First-principles data

Cd7S3Se2Te2 [Imm2] by Stillinger-Weber (force field) -> softest optical mode frequency at q = 0 (negative if unstable) 43.75 cm-1
BiPCr2O6 [R3] by rVV10+U (remark: not the ground state) -> directionally averaged hole effective mass (harmonic mean) 1.933 m₀, largest local magnetic moment (spin contribution) 2.945 μ_B
GaAlAs2 [Cm] by r2SCAN+D3(BJ) -> theoretical bandgap energy 1.50 eV
Ga4Sb3Bi [P-43m] by PET-OMAD-S (machine-learned potential) -> cell volume per atom 29.3 Å³/atom
Al2B2N3Sb [Amm2], at 8 GPa by DFT (PBEsol) -> cell volume per atom 12.9 Å³/atom
PtSi4 [P4/nbm], -4.5% uniaxial strain along [100], other dimensions held by DFT (PBE) (remark: doubtful: the k-mesh, or the interpolation on it, may be too coarse) -> N(E) within ~0.2 eV of EF 0.291 states/eV per atom
SbVAs2F2 [P-6m2] by rev-vdW-DF2 -> cell volume per atom 17.2 Å³/atom
SnS2, isolated sheet, isotropic in-plane strain of +4.5% by DFT-LDA -> energy difference ΔE with respect to the unstrained lattice 39.55 meV atom⁻¹, average in-plane stress (tensile positive) 3.507 N/m